| crystal | space group | method | remark | isotropic aggregate V_S [km s⁻¹] | Debye temperature from elastic wave velocities [K] |
|---|---|---|---|---|---|
| ordered LaCuAs0.5P0.5 | No. 12 | PET-OMat-S (machine-learned potential) | - | 3.002 | 359.5 |
| Li5Lu | No. 12 | PBEsol | - | 1.703 | 205.2 |
| Ge8InNi6TlY4 | No. 121 | PET-OMat-S (machine-learned potential) | - | 1.929 | 248.9 |
| GePd3Si2Ti3 | No. 174 | PET-MAD-S 1.6 (machine-learned potential) | - | 3.323 | 447.8 |
| Ti10SiGe | C2/m | PET-OMAD-S (machine-learned potential) | - | 2.807 | 374.3 |
| ordered Tl2S0.5Te0.25Se0.25 | No. 2 | PBEsol | - | 1.059 | 112.3 |
| Cl8F2In4TiV | No. 139 | MACE-MPA-0 (machine-learned potential) | - | 1.667 | 182.5 |
| ordered Pt5In2.5Ga0.5 | No. 10 | r2SCAN | - | 1.583 | 209.2 |
| ordered ZrIn0.5Al0.5 | No. 47 | AM05 | - | 2.830 | 345.4 |
| MgPb3S3Se | Cm | PBEsol | - | 2.078 | 237.5 |
| Nb10Pd2TaTi3 | No. 47 | PET-MAD-S 1.6 (machine-learned potential) | - | 1.990 | 258.6 |
| Ta3Nb5W6 | Amm2 | PET-MAD-S 1.6 (machine-learned potential) | - | 2.051 | 265.7 |
| Ag5Cu3Ti | No. 44 | EAM (force field) | - | 2.015 | 269.4 |
| ordered In0.75Al0.25P0.5Sb0.5 | No. 35 | PBEsol | - | 2.306 | 251.4 |
| GeS2Sc6Te3 | No. 5 | PET-OMat-S (machine-learned potential) | - | 2.726 | 321.1 |
| Cd10S2Te3Se5 | Pm | Stillinger-Weber (force field) | - | 2.220 | 239.8 |
| PtSr2Zn | No. 38 | PBEsol | - | 1.728 | 189.7 |
| Co3FeMnNi2Pd | No. 2 | MACE-MPA-0 (machine-learned potential) | - | 3.172 | 460.1 |
| As6Ba3Ir3NiRu2 | No. 22 | PET-OMat-S (machine-learned potential) | - | 2.054 | 244.6 |
| Co3Ni2AgAl15 | Cm | EAM (force field) | doubtful: it relaxed to a cell whose proportions differ from the given one's by over 8% | 3.022 | 405.8 |
| Ba2S4V | No. 139 | PBEsol | - | 2.643 | 306.8 |
| Co3Fe5NiPt | No. 99 | PBEsol | - | 2.762 | 409.3 |
| ordered Sc4As0.5P0.5Bi3 | No. 71 | PET-MAD-S 1.6 (machine-learned potential) | - | 2.277 | 256.9 |
| Au6Ba2In3Tl3 | No. 6 | SevenNet-l3i5 (machine-learned potential) | - | 0.841 | 94.68 |
| Co2Cr2NiPt3 | No. 69 | PET-OMat-S (machine-learned potential) | - | 2.863 | 400.8 |
| ClLaO2Pb | No. 11 | PBEsol | - | 1.617 | 192.1 |
| ordered Hg0.5Zn0.5S | No. 33 | PBEsol | - | 1.954 | 233.3 |
| Cs2Cd2SnTe4 | C2/m | PBEsol | - | 1.477 | 146.9 |
| Bi3MnPRu | No. 6 | MACE-MPA-0 (machine-learned potential) | not the ground state | 1.548 | 181.2 |
| AgCu3O4 | No. 69 | SevenNet-0 (machine-learned potential) | - | 1.705 | 251.3 |
| Ba2CoO8Sr2Ti | No. 38 | PET-OMat-S (machine-learned potential) | - | 3.200 | 435.1 |
| Au3Ca6Cu5Sc2 | No. 107 | SevenNet-0 (machine-learned potential) | - | 1.779 | 213.2 |